Calculated properties

Task: estimate the DFT-LDA result for niobium vanadium boride (NbVB6) [Cm].
Answer: density of states within about 0.2 eV of the Fermi level 0.147 states/eV per atom